DFT results

- InGaZnO4 (amorphous), O atom (bonded to 1 Ga and 2 Zn; 3.00 Å from the defect) at an O vacancy holding one H (charge +1; as H on metal; the missing O was bonded to 1 In, 1 Ga and 1 Zn; nearest metals Ga at 1.8 Å, Zn at 2.1 Å, In at 2.4 Å, Zn at 3.0 Å and Ga at 3.5 Å): r2SCAN (remark: such values missed their lab check; a learned potential made the glass; includes a lasting rearrangement of the glass) C_Q(¹⁷O) 4.64 MHz, EFG tensor asymmetry 0.66